Simulation summary

adsorbate-free rutile TiO₂(110), reaction N2H4 → NHNH2* + H* (dissociative adsorption), 1.15 nm² cell by r²SCAN+rVV10 (remark: not checked against measurements; sensitive to the slab's thickness) => reactant adsorption energy (negative if bound) -1.98 eV, E_rxn (product vs. separated reactants) -1.49 eV